Calculated properties

| formula | system | method | ∠(Cl–Ga–N)_max [deg] | angle between two Ga–N bonds [deg] |
|---|---|---|---|---|
| gaseous GaCl2(iPr-amd)⁻ | doublet, anion of: dichloro(N,N'-diisopropylacetamidinato)gallium | ωB97X-D3(BJ) | 157 | 60 |